Simulation summary

Crystal	Symmetry	System	Method	Remark	ε$_⊥$ (normal to the (001) plane) [%]
SnHf$_2$SiO$_8$	I-4m2	biaxially strained by -1% in the (001) plane	r2SCAN	-	0.672
Cu$_2$Sc	I4/mmm	biaxially strained by -0.8% in the (001) plane	PBE	-	0.776
Cr$_2$As	P4/nmm	biaxially strained by +1% in the (001) plane	LDA	-	-0.659
Al$_2$AgCuSe$_4$	I-4	biaxially strained by -2% in the (001) plane	PBEsol	-	2.661
Hf2ZrCN2	I4/mmm	-0.8% biaxial strain in the (001) plane	PBE	-	0.349
CrNbO4	I-4m2	+1% biaxial strain in the (001) plane	r2SCAN	-	-0.984
Ge2CO2	I-4m2	-3% biaxial strain in the (001) plane	PBE+D3(BJ)	-	4.404
niobium phosphide	I4$_1$md	biaxially strained by +2.25% in the (001) plane	PBEsol	-	-1.955
NaSb	P4/mmm	-1% biaxial strain in the (001) plane	PBEsol	-	0.386
NbAlPb$_2$O$_6$	P4/mmm	biaxially strained by +0.5% in the (001) plane	LDA	-	-0.388
Zn$_6$WTi	P4/mmm	biaxially strained by +1% in the (001) plane	LDA	-	-0.993
lithium indium oxide	I4$_1$/amd	biaxially strained by +1.2% in the (001) plane	PBE	-	-2.003
copper magnesium tin sulfide	I-4	biaxially strained by +2% in the (001) plane	PBE	-	-2.557
YCuOS	Pmm2	+0.8% biaxial strain in the (001) plane	PBEsol	doubtful	-0.720
Ti2PdZn	P4/mmm	-1% biaxial strain in the (001) plane	PBEsol	-	1.605
LuSi2NbO8	I-4m2	-3% biaxial strain in the (001) plane	PBEsol	-	2.010
manganese(II) oxide	I-4m2	biaxially strained by +0.75% in the (001) plane	LDA	-	-1.198
Co$_6$NbTa	P4/mmm	biaxially strained by -0.8% in the (001) plane	PBEsol	-	0.749
Ni$_4$CoSi$_{10}$	I4/m	biaxially strained by +2% in the (001) plane	r2SCAN	-	-2.283
Na5CoSO2	P4/mmm	-1.5% biaxial strain in the (001) plane	PBE	-	0.678
PtSnS$_2$Te$_2$	P2/m	biaxially strained by -0.75% in the (001) plane	PBEsol	-	0.544
CPb$_3$	P-4m2	biaxially strained by +3% in the (001) plane	PBEsol	-	-2.445
AgTi$_2$	I4/mmm	biaxially strained by +2% in the (001) plane	PBEsol	-	-3.016
Al$_4$PbBaTe$_8$	P422	biaxially strained by -3% in the (001) plane	PBE	-	1.323